Computed values

At the GGA-PBE level, trigonal CdZn2Te3 (P3m1, No. 156) (-2% uniaxial strain along [1-100]) shows a ⟨ε⊥⟩ of 0.584 %.
According to GGA-PBE, BaSrTi2O6 (P4/mmm) (+0.75% uniaxial strain along [001]) has a ⟨ε⊥⟩ of -0.185 %.
According to GGA-PBEsol, tetragonal Ba2VNbO6 (P4/mmm, No. 123) (+1.5% uniaxial strain along [001]) has a ⟨ε⊥⟩ of -0.315 %.
At the GGA-PBEsol level, rhombohedral LaBiO3 (R3c, No. 161) (+2% uniaxial strain along [0001]) shows a ⟨ε⊥⟩ of -0.435 %.
At the GGA-PBEsol level, tetragonal Au4VO4 (I-42m, No. 121) (+3% uniaxial strain along [001]) shows a ⟨ε⊥⟩ of -1.144 %.
According to GGA-PBE, rhombohedral ordered Mg0.5Zn0.5O (R-3m, No. 166) (+3% uniaxial strain along [0001]) has a ⟨ε⊥⟩ of -0.608 %.
At the GGA-PBEsol level, ZnWO3 (R-3c) (+0.5% uniaxial strain along [11-20]) shows a ⟨ε⊥⟩ of -0.228 %.
According to GGA-PBEsol, AgTaO3 (R-3c) (+1.5% uniaxial strain along [1-100]) has a ⟨ε⊥⟩ of -0.509 %.